Simulation summary

- Fe<sub>2</sub>CoSi<sub>3</sub> (Cmmm): DFT-r2SCAN magnetic moment per atom 0.00 Bohr magnetons per atom